Calculated properties

fluorite CaF2, arsenic at the fluorine position by HSE => displacement of the As atom from the lattice site (charge +4) 2.09 Å